formula & space group & system & functional & mean density of states in a window of roughly ±0.2 eV centred on E$_{F}$ [states/eV per atom] \\
\hline
Ca$_{2}$Au$_{2}$PBi & P3m1 & at 4 GPa & HSE06 & 0.049 \\
FrNiH & Cmcm & - & r²SCAN+rVV10 & 0.343 \\